DFT results

## Co2Ir2Ni [Cm]
TM results
remark: doubtful: it includes the strain energy of another functional's geometry
energy of mixing from Ir4Ni and Co4Ni in the I4/m structure: 38.98 meV/atom